Crystal, Space group, Method, Remark, ΔE_mix vs. Pm-3m TaCo₃ and Pm-3m TaRu₃ [meV/atom]
Ru₅CoTa₂, "I4/mmm, no. 139", r2SCAN+rVV10, doubtful: it includes the strain energy of another functional's geometry, 22.59